Within r²SCAN, Ti₃Co₂PtSi₃ [Cm, #8] is found to have an average Pt-site bond length (8 nearest neighbors) of 2.595 Å.